Simulation summary

[ωB97M-V without VV10//ωB97X-D3(BJ)] gaseous Ru(C2H4)(CO)3, name: tricarbonyl(ethylene)ruthenium (remark: not checked against measurements): mean static electronic polarizability = 16.3 Å³
[ωB97M-V without VV10//ωB97X-D3(BJ)] gaseous YCl2, name: yttrium dichloride (remark: not checked against measurements): mean static electronic polarizability = 17.1 Å³
[ωB97M-V without VV10//ωB97X-D3(BJ)] gaseous Sb4, name: tetraantimony (remark: not checked against measurements): mean static electronic polarizability = 25.1 Å³
[ωB97M-V without VV10//ωB97X-D3(BJ)] gaseous TeBr4, name: tellurium tetrabromide (remark: not checked against measurements): mean static electronic polarizability = 21.1 Å³